Computed values

r2SCAN+rVV10 gives Sr5Te4Se [I4/mmm] a density of states effective mass for electrons of 0.72 m_0, an effective conduction band density of states (300 K) of 1.5e+19 per cm³, an energy separation between the two lowest conduction bands of 0.02 eV, a hole effective mass of 0.68 m_0, a density of states effective mass of holes of 1.2 m_0 and an effective DOS N_v (T = 300 K) of 3.1e+19 per cm³.
DFT (r2SCAN) predicts that Dy3CoGaS7 [P63] has a density of states effective mass for electrons of 4.2 m_0, an effective conduction band density of states (300 K) of 2.2e+20 per cm³, an energy of the next same-spin conduction band above the lowest conduction band of 0.49 eV, a hole effective mass of 4.9 m_0, a density of states effective mass of holes of 4.4 m_0 and an effective DOS N_v (T = 300 K) of 2.3e+20 per cm³.
DFT (r2SCAN) gives LiY4CuO8 [Cmmm] a density of states effective mass for electrons of 3.8 m_0, an effective conduction band density of states (300 K) of 1.8e+20 per cm³, an energy separation between the two lowest conduction bands of 4.64 eV, a hole effective mass of 1.1 m_0, a density of states effective mass of holes of 3.3 m_0 and an effective DOS N_v (T = 300 K) of 1.5e+20 per cm³.
DFT (r2SCAN) gives CaY2BiO6 [R3] a density of states effective mass for electrons of 22 m_0, an effective conduction band density of states (300 K) of 2.6e+21 per cm³, an energy of the next same-spin conduction band above the lowest conduction band of 3.78 eV, a hole effective mass of 33 m_0, a density of states effective mass of holes of 26 m_0 and an effective DOS N_v (T = 300 K) of 3.2e+21 per cm³.
r2SCAN+rVV10 predicts that RbNbH2Cl8 [P-1] has a density of states effective mass for electrons of 6.4 m_0, an effective conduction band density of states (300 K) of 4.1e+20 per cm³, an energy separation between the two lowest conduction bands of 0.02 eV, a hole effective mass of 4.8 m_0, a density of states effective mass of holes of 9.0 m_0 and an effective DOS N_v (T = 300 K) of 6.7e+20 per cm³.
DFT (r2SCAN) gives K2CuPt2O6 [C2/m] a density of states effective mass for electrons of 20 m_0, an effective conduction band density of states (300 K) of 2.2e+21 per cm³, an energy of the next same-spin conduction band above the lowest conduction band of 0.55 eV, a hole effective mass of 45 m_0, a density of states effective mass of holes of 21 m_0 and an effective DOS N_v (T = 300 K) of 2.5e+21 per cm³.
DFT (r2SCAN) predicts that CaMgS2 [P4/mmm] has a density of states effective mass for electrons of 0.36 m_0, an effective conduction band density of states (300 K) of 5.4e+18 per cm³, an energy separation between the two lowest conduction bands of 0.61 eV, a hole effective mass of 0.97 m_0, a density of states effective mass of holes of 1.6 m_0 and an effective DOS N_v (T = 300 K) of 5.3e+19 per cm³.
r2SCAN+rVV10 gives Rb3Ac2BiSe6 [C2/m] a density of states effective mass for electrons of 2.2 m_0, an effective conduction band density of states (300 K) of 8.2e+19 per cm³, an energy separation between the two lowest conduction bands of 0.10 eV, a hole effective mass of 3.0 m_0, a density of states effective mass of holes of 7.9 m_0 and an effective DOS N_v (T = 300 K) of 5.6e+20 per cm³.